S at the Σ19 (331)[1-10] symmetric tilt grain boundary in fcc Cu, interstitial solute, areal density 0.9 nm⁻² / r²SCAN / shortest S-Cu contact 2.20 Å / Bader charge q<sub>B</sub> of the S impurity -0.82 e / extra boundary-normal displacement of the grains compared with the clean boundary (positive = expansion) 0.14 Å